DFT results

LAK on r²SCAN geometries gives an O atom (bonded to 1 In and 2 Ga; 2.79 Å from the defect) at an O vacancy holding one H (charge -1; as H on metal; the missing O was bonded to 2 Ga and 1 Zn; nearest metals Ga at 1.8 Å, Zn at 2.0 Å, Ga at 2.8 Å, Zn at 3.1 Å and Zn at 3.6 Å) in low-density amorphous InGaZnO₄ (5.24 g/cm³) (remark: such values missed their lab check; a learned potential made the glass; it may ionize in a larger cell; metals trap two of the electrons, and in HSE06 such forms are almost never as stable as charge +1) a C_Q(¹⁷O) of 4.68 MHz.